Computed values

formula & symmetry & system & method & remark & ideal biaxial strength (first peak of the true stress) [GPa] & engineering biaxial strain at the peak stress [%] \\
\hline
SiC & F-43m & in biaxial tension in (111), equal strains in the plane, free along its normal & DFT (PBEsol) & not checked against measurements & 46.6 & 20 \\